Calculated properties

r2SCAN run on Cu2NiRu5 [#166] (remark: doubtful: it includes the strain energy of another functional's geometry) finished: formation enthalpy = 0.40 eV per atom